When a neutral native Al interstitial (Al_i) in MgPtAl in No. 62 (supercell size: 24 atoms) is calculated with MN12-L, the DOS near EF (about ±0.4 eV) is 0.315 states/eV per atom.
We ran r2SCAN meta-GGA on IrGe4 in Ccce and found that its volume is 17 Å³/atom.
We ran vdW-DF2 on Be replacing Ge (Be_Ge) in ZrGeO4 in No. 15 (1 in every 4 substituted) and found that its total spin magnetic moment of the cell is 2.001 Bohr magnetons and its largest on-site spin moment is 0.495 Bohr magnetons.
When V2Sn3Se10 in No. 12 is calculated with r2SCAN+D3(BJ), the calculated energy gap is 0.0 eV.
We ran r2SCAN meta-GGA on Nb6WPd (100) in No. 139 (11.4 Å thick layer) and found that its average nearest-neighbor distance is 2.737 Å, its distance between the top and bottom atomic planes of the slab is 9.254 Å and its closest atom–atom distance is 2.677 Å.
When HfPdNi in No. 107 is calculated with r2SCAN meta-GGA, the cell length a is 3.289 Å, the c-axis length is 8.510 Å, the mass per unit volume is 12.40 g cm⁻³, the average nearest-neighbor distance is 2.691 Å and the closest atom–atom distance is 2.659 Å.
We ran HSE06 hybrid DFT on a neutral Ta vacancy in Ti2TaNbC3 in R3m (28-atom cell, from the pure elements) (remark: doubtful: it includes the strain energy of another functional's geometry) and found that its formation energy is 6.3 eV.
We ran optB88-vdW on As replacing Ge (As_Ge) (4-fold site) in Ti2IrGe2 in No. 12 (1 in every 12 substituted) and found that its DOS near EF (about ±0.4 eV) is 0.651 states/eV per atom.